Calculated properties

With B2GP-PLYP-D3(BJ)//ωB97X-D3(BJ), we obtain for the gas-phase dissociative ionization e⁻ + InH(NMe2) → InH⁺ + NMe2 + 2 e⁻ (remark: not checked against measurements) a thermochemical threshold at 0 K of 9.06 eV.
With CCSD(T)//ωB97X-D3(BJ), we obtain for the Cl-loss channel forming CoO⁻ in DEA to gaseous CoOCl (remark: not checked against measurements; some of this molecule's thresholds have a large triples correction; a ground state's spin is unsure) a thermochemical threshold at 0 K of 2.47 eV.
Calculations on the gas-phase dissociative electron attachment e⁻ + Ti(OMe)4 → Ti(OMe)3 + OCH3⁻ with PBE0-D3(BJ)//ωB97X-D3(BJ) (remark: not checked against measurements) yield a thermochemical threshold at 0 K of 2.43 eV.
With ωB97M-V//ωB97X-D3(BJ), we obtain for the gas-phase dissociative ionization e⁻ + BiO → Bi + O⁺ + 2 e⁻ (remark: not checked against measurements) a thermochemical threshold at 0 K of 17.31 eV.
With B2GP-PLYP-D3(BJ)//ωB97X-D3(BJ), we obtain for the gas-phase dissociative ionization e⁻ + BMe(NH3) → BMe⁺ + NH3 + 2 e⁻ (remark: not checked against measurements) a thermochemical threshold at 0 K of 8.94 eV.
Calculations on the gas-phase electron–ReO3Br collision process yielding the ReO3⁺ fragment ion, a neutral Br atom and 2 free electrons with ωB97M-V//ωB97X-D3(BJ) (remark: not checked against measurements) yield a thermochemical threshold at 0 K of 14.15 eV.
Calculations on ion-pair production in the gas phase (e + SiF2(OH)2 → SiF(OH)2⁺ + F⁻ + e) with r2SCAN-D4//ωB97X-D3(BJ) (remark: not checked against measurements) yield a thermochemical threshold at 0 K of 11.14 eV.
Calculations on the Cl-loss channel forming SnH2Cl⁻ in DEA to gaseous SnH2Cl2 with PBE0-D3(BJ)//ωB97X-D3(BJ) (remark: not checked against measurements) yield a thermochemical threshold at 0 K of 1.36 eV.
With CCSD(T)//ωB97X-D3(BJ), we obtain for the F-loss channel forming RhOF⁻ in DEA to gaseous RhOF2 (remark: not checked against measurements; some of this molecule's thresholds have a large triples correction) a thermochemical threshold at 0 K of 0.73 eV.
With r2SCAN-D4//ωB97X-D3(BJ), we obtain for the F-loss channel forming NbF4⁻ in DEA to gaseous NbF5 (remark: not checked against measurements) a thermochemical threshold at 0 K of 4.19 eV.
With CCSD(T)//ωB97X-D3(BJ), we obtain for the gas-phase dissociative ionization e⁻ + iPrNH2 → CH3CHNH2 + CH3⁺ + 2 e⁻ (parent molecule: isopropylamine) a thermochemical threshold at 0 K of 13.32 eV.
With B2GP-PLYP-D3(BJ)//ωB97X-D3(BJ), we obtain for the gas-phase dissociative ionization e⁻ + MoCl3(NCMe) → MoCl3 + MeCN⁺ + 2 e⁻ (NCMe: acetonitrile) (remark: not checked against measurements) a thermochemical threshold at 0 K of 12.88 eV.
Calculations on the gas-phase dissociative electron attachment e⁻ + nPrCHO → CH2CH2CHO + CH3⁻ (parent molecule: butanal) with r2SCAN-D4//ωB97X-D3(BJ) (remark: not checked against measurements) yield a thermochemical threshold at 0 K of 3.52 eV.
With CCSD(T)//ωB97X-D3(BJ), we obtain for the gas-phase dissociative electron attachment e⁻ + MoCpCl → MoCl + Cp⁻ (remark: not checked against measurements) a thermochemical threshold at 0 K of 2.22 eV.
Calculations on the gas-phase dissociative ionization e⁻ + WF6(NMe3) → WF5(NMe3) + F⁺ + 2 e⁻ with r2SCAN-D4//ωB97X-D3(BJ) (remark: not checked against measurements) yield a thermochemical threshold at 0 K of 21.74 eV.
Calculations on the gas-phase dissociative electron attachment e⁻ + ZnCpMe → ZnMe + Cp⁻ with PBE0-D3(BJ)//ωB97X-D3(BJ) (remark: not checked against measurements) yield a thermochemical threshold at 0 K of 1.24 eV.